Simulation summary

| crystal | space group | case | functional | remark | result |
|---|---|---|---|---|---|
| the gas-phase dissociation BHFCl → BHF + Cl | - | - | r2SCAN-D4//ωB97X-D3(BJ) | not checked against measurements | BDE at 0 K 5.22 eV |
| one Sb atom on suspended single-layer 1H-MoSe2 containing one Mo vacancy | - | - | RPBE on r2SCAN+rVV10 geometries | the same calculation in r2SCAN+rVV10 missed its lab check; the top is a crossing of two electronic states | saddle-point energy for passing through, measured from the free-atom limit -0.81 eV; relative energy of the pass-through transition state (zero: adatom on pristine sheet) -0.89 eV |
| a-GaZnO (Ga:Zn = 1:2) | - | H atom (neighbours Zn at 1.62 Å (which has 3 O), Zn at 1.89 Å (3 O), Zn at 2.24 Å (4 O); nearest O at 2.62 and 2.66 Å) at an O vacancy holding one H (charge 0; as H on metal; the missing O was bonded to 1 Ga and 3 Zn; nearest metals Zn at 1.7 Å, Zn at 1.9 Å, Zn at 2.3 Å, Ga at 2.7 Å and Zn at 3.3 Å) | LAK on r2SCAN geometries | a learned potential made the glass; this form is never the stable one in HSE06 | s-projected atomic spin population (PAW sphere) 0.006 electrons |
| oxidative attack of CH3C(O)OOH on the Si–H bond of the SiGe model cluster Si(GeH3)F2-H in aqueous solution | - | 3 further explicit waters, etchant at 1 mol/L, multistep oxidation | PBE0-D3(BJ)/SMD//B3LYP-D4 | this method missed its lab check | G_rel of the reactant complex (RC) at 25 °C, with the infinitely separated reactants set to zero 26.0 kJ mol⁻¹; first transition-state free energy with respect to infinitely separated reactants (silicon–oxygen bond formation and hydrogen transfer, 25 °C) 28.9 kJ mol⁻¹; relative Gibbs energy of the intermediate adduct (25 °C, separated reactants taken as zero) 31.0 kJ mol⁻¹; Gibbs free energy of TS2 (H–O formation, Si–H and O–O cleavage, H transfer) relative to the separated reactants at 25 °C 57.3 kJ mol⁻¹; relative free energy of the product complex (PC) at 25 °C, with the sum of the isolated reactants set to zero -435.8 kJ mol⁻¹ |
| a-InGaZnO4:H_i | - | charge -1, with H bonded to Zn at 1.79 Å, In at 1.97 Å, and 2.63 Å from the nearest O | DFT (r2SCAN) | a learned potential made the glass; this method's wavenumbers just missed their lab check | highest hydrogen mode frequency, harmonic 1336 1/cm; Bader atomic charge of H -0.48 e |
| amorphous phase of In-Ga-Zn-O with 4:2:3 cation stoichiometry | - | In atom (bonded to 6 O; 2.77 Å from the defect) at interstitial H (charge +1; as a hydroxyl; nearest metals In at 2.7 Å, Ga at 2.7 Å, In at 2.8 Å, In at 2.8 Å and Ga at 3.2 Å) | DFT (r2SCAN) | such values missed their lab check, which had only other elements; a learned potential made the glass | ¹¹⁵In NQCC (C_Q) -204 MHz; EFG asymmetry parameter η 0.81 |
| gaseous GeMe3(NHtBu)⁺ | - | doublet, cation of: (tert-butylamino)trimethylgermane | ωB97X-D3(BJ) | - | Ge Hirshfeld charge 0.50 e; q_Hirshfeld per Me ligand 0.00 e; Hirshfeld charge on the tert-butylamido ligand 0.51 e; Hirshfeld spin population on the Ge atom 0.03; Hirshfeld spin on each CH₃ ligand 0.03; Hirshfeld spin population on the tert-butylamido ligand 0.93 |
| gaseous BH(OiPr)⁺ | - | singlet, cation of: hydrido(isopropoxo)boron | ωB97X-D3(BJ) | - | B Hirshfeld charge 0.55 e; Hirshfeld charge q of the H atom bonded only to the central B 0.08 e; q_Hirshfeld(OiPr) 0.38 e |
| polar orthorhombic (Pca21) ZrO2 with Ge on 6.25% of the cation sites | - | (001) film at +1% biaxial strain, one quasi-random Zr30Ge2O64 cell, uniform polarization reversal through the tetragonal structure | r2SCAN+rVV10 | the tetragonal structure is distorted | average displacement of the anions with respect to the cations 0.441 angstrom; Z* of an anion averaged over its travel -1.90 e |
| an isolated pair of neutral W and Tl atoms | - | lowest electronic state found, head-on collision, by centre-of-mass energy | scalar-relativistic PBE0 | not checked against measurements; lacks spin-orbit coupling, which matters here | r_min at 1 eV 2.213 angstrom; r_min at 3 eV 2.078 angstrom; r_min at 10 eV 1.840 angstrom; r_min at 30 eV 1.580 angstrom; r_min at 100 eV 1.283 angstrom |
| β-Si3N4 | P63/m | P on Si's site next to interstitial O, in its lowest form at each charge | hybrid DFT (HSE06) | the supercell may bias an open shell's anisotropy; not checked against measurements | lowest principal elastic dipole moment at charge 0 (positive sign: defect expands the lattice) -9.6 eV; middle principal value of the elastic dipole tensor Pij at q = 0 (positive = expands the crystal) 7.4 eV; maximum eigenvalue of the elastic dipole tensor Pij for q = 0 (positive = expansive) 11.2 eV |
| amorphous In2O3 (a-In2O3) | - | O atom (neighbours In at 2.13 Å (which has 5 O), In at 2.15 Å (6 O), In at 2.51 Å (6 O), In at 2.54 Å (6 O); 1.97 Å from the defect) at an O vacancy (charge +2; the missing O was bonded to 4 In; nearest metals In at 2.0 Å, In at 2.4 Å, In at 2.5 Å, In at 2.7 Å and In at 3.2 Å) | r2SCAN with half a core hole | such values missed their lab check; a learned potential made the glass; includes a lasting rearrangement of the glass | chemical shift of the O K absorption edge onset vs. the same atom with the defect absent -0.05 eV; centre-of-gravity shift of the O K-edge absorption spectrum with respect to the same atom in the defect-free cell -0.71 eV |